crystal & space group & system & theory & remark & result \\
\hline
WFe$_{2}$Ni & P4/mmm, No. 123 & at 7.5 GPa & r2SCAN & - & lattice parameter a 3.573 angstrom; c 3.605 angstrom; mass density 12.78 g/cm³; mean NN distance 2.526 angstrom; distance from tungsten to the closest atom in its first coordination shell 2.526 angstrom; longest W–neighbour distance in the first coordination sphere 2.538 angstrom \\
Y3In & P4/mmm & - & PBEsol & - & density of states within about 0.2 eV of the Fermi energy 1.186 states/eV per atom; Fermi-surface average of v$_{F}$ 2.297 10⁵ m/s; G$_{VRH}$ 25.81 GPa; Young's modulus (Voigt–Reuss–Hill average) 65.77 GPa; elastic stiffness constant C$_{11}$ 73.43 GPa; elastic stiffness constant C$_{12}$ 28.17 GPa \\
Zn4OTe3 & P-43m & - & SevenNet-0 (machine-learned potential) & - & average volume per atom 25 Å³/atom \\
InAl3Sb4 & P3m1 & +3% biaxial strain in the (11-20) plane & PBE0 & - & calculated band-gap energy 1.6 eV \\
RbAlSiO4 & I-4 & - & PBEsol & doubtful & hole eff. mass (directional harmonic avg.) 1.939 m0 \\
InGaBAs$_{3}$ & Cm, No. 8 & same cell size and shape as InGaBP$_{3}$ & r2SCAN & - & mean NN distance 2.166 angstrom; mean first-shell distance ⟨R⟩ for the As site 2.192 angstrom \\
ZnSiPAs & Cc, No. 9 & - & DD-r2SCANH & - & calculated band-gap energy 1.9 eV \\
KTiF$_{2}$Cl$_{2}$ & P4/mmm, No. 123 & - & N12-SX & - & magnetic moment per atom 0.2 Bohr magnetons per atom \\
BaNi$_{3}$Ga$_{2}$ & P6/mmm, No. 191 & - & PBEsol+DMFT & - & max. long-lived d moment (PM state) 0.050 Bohr magnetons; largest equal-time local magnetic moment of any d shell 0.950 Bohr magnetons; quasiparticle mass renormalisation 1.223 \\
BeZn$_{4}$SSe$_{4}$ & R3m, No. 160 & - & r2SCAN & - & average volume per atom 21 Å³/atom \\
MnRh$_{2}$Al$_{3}$ & P4/mmm, No. 123 & biaxially strained by +3% in the (110) plane, cell otherwise fixed & HSE06 & doubtful: the cells may be in different spin or electronic states, so their differences needn't come from the stated change & magnetic moment per atom 0.6 Bohr magnetons per atom \\
B20 CrGe & P213 & - & PBEsol & without LO-TO splitting & highest-frequency Γ mode without LO–TO splitting 336 cm-1 \\